{"formula": "Pb2TeS", "sg": "P4/mmm", "case": "+3.6% shear strain between [110] and [001]", "xc": "PBE", "lowest zone-center optical phonon frequency (negative if imaginary) [1/cm]": -94.73}
{"formula": "ordered Ta0.5Nb0.5C", "sg": "P-6m2", "xc": "WC", "density of states N(E) averaged over approximately EF ± 0.2 eV [states/eV per atom]": 0.828}